With PBEsol, we obtain for a neutral Nb vacancy defect (VNb) (site 3 of 4) in ZrTaNb4N6 (P3m1) (48-atom cell, chemical potentials of the pure elements) an E_f of 2.62 eV. Calculations on a neutral Co-on-Pd antisite in TiCoPdGa (I-4m2) (32-atom cell, from the pure elements) with r2SCAN-L (remark: doubtful: it includes the strain energy of another functional's geometry) yield an E_f of 0.09 eV. With r2SCAN, we obtain for a neutral Lu vacancy defect (VLu) (site 4 of 4) in Sr3Lu4O9 (R3) (32-atom cell, chemical potentials of the pure elements) an E_f of 12.91 eV. Calculations on a neutral As-on-Cd antisite defect (AsCd) in BeCdGe2As4 (I-4) (32-atom cell, chemical potentials of the pure elements) with HSE06 (remark: doubtful: it includes the strain energy of another functional's geometry) yield an E_f of 2.58 eV. Calculations on a neutral Bi-on-Ga antisite defect (BiGa) in BiGaSnTe (R3m) (28-atom cell, chemical potentials of the pure elements) with MACE-MPA-0 (machine-learned potential) (remark: doubtful: it includes the strain energy of another functional's geometry) yield an E_f of 0.97 eV. With PBEsol, we obtain for a neutral Sb vacancy in Sn4Sb2TeSe (Fmm2) (32-atom cell, from the pure elements) an E_f of 0.79 eV. With r2SCAN+rVV10, we obtain for a neutral H interstitial in TiCoNi2Al4 (P4/mmm) (32-atom cell, from the pure elements) (remark: doubtful: it includes the strain energy of another functional's geometry) an E_f of 0.12 eV. With HSE06, we obtain for a neutral Na vacancy in Na2IrF6 (P-31m) (27-atom cell, from the pure elements) (remark: doubtful: it includes the strain energy of another functional's geometry) an E_f of 4.75 eV. With r2SCAN, we obtain for a neutral La vacancy (6-fold site) in La8As3P3N (R-3m) (30-atom cell, from the pure elements) an E_f of 5.47 eV. Calculations on a neutral In-on-Ga antisite (site 2 of 3) in In3Ga3PAs5 (Pm) (24-atom cell, from the pure elements) with vdW-DF2 (remark: doubtful: it includes the strain energy of another functional's geometry) yield an E_f of 0.85 eV. With r2SCAN, we obtain for a neutral Sb vacancy defect (VSb) (6-fold site) in MnSb4Se7 (C2/m) (36-atom cell, chemical potentials of the pure elements) (remark: not the ground state; doubtful) an E_f of 1.89 eV. Calculations on a neutral Ca vacancy defect (VCa) (14-fold site) in Ca5Zn2Sb (Fmmm) (32-atom cell, chemical potentials of the pure elements) with PBEsol yield an E_f of 0.96 eV. Calculations on a neutral Ca-on-La antisite defect (CaLa) (site 1 of 4) in CaLa9Y2 (P4/mmm) (24-atom cell, chemical potentials of the pure elements) with r2SCAN+SOC (remark: doubtful: it includes the strain energy of another functional's geometry) yield an E_f of -0.03 eV. With PBEsol, we obtain for a neutral Nb vacancy defect (VNb) (8-fold site) in Nb7Ir6 (R-3m) (52-atom simulation cell, Ir-rich chemical potentials) an E_f of 2.61 eV. With PBEsol, we obtain for a neutral Hf vacancy defect (VHf) (next to 12 Co, 3 Cr and 1 Hf) in Hf3CrCo8 (R3m) (36-atom cell, chemical potentials of the pure elements) an E_f of 4.21 eV. With PBEsol, we obtain for a neutral Ir-on-Ni antisite defect (IrNi) in IrNiCu2Al4 (Cmm2) (32-atom cell, chemical potentials of the pure elements) an E_f of -1.20 eV.